diamond cubic Si (space group Fd-3m), substitutional Sn adjacent to substitutional Te (Sn_Si–Te_Si), spin-1/2 defect with charge +1 in a roughly C_3v configuration by DD-PBE0 on HSE06 geometries (remark: probably depends on the cell's size) -> total net spin on silicon atoms 0.94 electrons, total net spin on tin atoms 0.04 electrons, total net spin on tellurium atoms 0.02 electrons